Simulation summary

With DFT-PBEsol, we obtain for NbB2 [R-3m] (on the lattice of MoB2) a density of electronic states g(E) within roughly 0.2 eV on either side of the Fermi level of 0.124 states/eV per atom.

Calculations on PbGeSi3 [C2/m] with SOGGA11 yield a density of electronic states g(E) within roughly 0.2 eV on either side of the Fermi level of 0.120 states/eV per atom.

With DFT (r2SCAN), we obtain for tetragonal HgPb4SeTe4 [I4mm] a density of electronic states g(E) within roughly 0.2 eV on either side of the Fermi level of 0.319 states/eV per atom.

Calculations on Ti6GaSi [P-6m2] with DFT (LDA) yield a density of electronic states g(E) within roughly 0.2 eV on either side of the Fermi level of 0.738 states/eV per atom.